DFT results

At the HSE06 level, the (001) surface of RbBiO2 (C2/c) (7.6 Å film) shows an E_vac − E_VBM of 5.05 eV.

At the PBE+D3(BJ) level, InAgGe₂O₆ (11-20) (R-3) (10.4 Å thick) shows an E_vac − E_VBM of 6.86 eV.

According to PBE+D3(BJ), the (110) surface of barium strontium bismuth chloride (BaSrBiCl) (P4/mmm) (13.2 Å thick) has an E_vac − E_VBM of 3.25 eV.

At the HSE03 level, a (001) film of scandium nitride (ScN) (approx. thickness 14 Å, In instead of the outermost Sc) (remark: doubtful: the step to a band edge, which was taken from another method's bands, may not hold here) shows an E_vac − E_VBM of 4.32 eV.

According to HSE06@PBE, the (11-20) surface of lithium antimonide (Li₃Sb) (P6₃/mmc) (9.1 Å thick) has an E_vac − E_VBM of 4.31 eV. Measurements on Li3Sb (α, Na3As type, P63/mmc) find an ionisation energy of 3.9 eV (photoemissive threshold).

At the LDA level, the (100) surface of In2AlAs3 (I-4m2) (8.4 Å film) shows an E_vac − E_VBM of 5.19 eV.

According to PBEsol, ordered Sc₀.₇₅In₀.₂₅N (11-20) (R-3m) (8.0 Å thick) has an E_vac − E_VBM of 3.76 eV.

According to PBEsol, MgSiO₃ (100) (C2/m) (18.5 Å thick) has an E_vac − E_VBM of 7.75 eV.

According to PBEsol, hexagonal Y₂O₂S (11-20) (7.5 Å thick) has an E_vac − E_VBM of 4.57 eV.

At the PBE+D3(BJ) level, the (11-20) surface of potassium indium sulfide (KInS₂) (R-3m) (7.9 Å thick) shows an E_vac − E_VBM of 5.20 eV.

According to PBE, ordered Ga₀.₅Al₀.₅P (110) (I-42d) (5.8 Å thick) has an E_vac − E_VBM of 5.57 eV.

According to revPBE, the (100) surface of Ag2BrI (C2/m) (12.8 Å film) (remark: doubtful: the cells may differ in a second way, such as a distortion that only some of them made, so their differences needn't come from the stated change) has an E_vac − E_VBM of 5.14 eV.